Computed values

We ran r²SCAN on Si: silicon with 2 Pd and 1 H added, in charge state −1, structure 857d51 and found that its energy change from the start is -0.35 eV.